DFT results

When alphaII-oxovanadium(V) phosphate is calculated with r2SCAN+rVV10, the √⟨u_c²⟩ of V at 298 K is 0.089 Å, the rms vibrational amplitude of vanadium in a direction perpendicular to c at 298 K is 0.064 Å, the √⟨u_c²⟩ of P at 298 K is 0.095 Å, the rms vibrational amplitude of phosphorus in a direction perpendicular to c at 298 K is 0.061 Å, the √⟨u_c²⟩ of O at 298 K is 0.104 Å and the rms vibrational amplitude of oxygen in a direction perpendicular to c at 298 K is 0.093 Å. We ran r2SCAN+U on Mn4Y8Ba5O21 (space group I4/m) and found that its √⟨u_c²⟩ of O at 298 K is 0.087 Å and its rms vibrational amplitude of oxygen in a direction perpendicular to c at 298 K is 0.089 Å.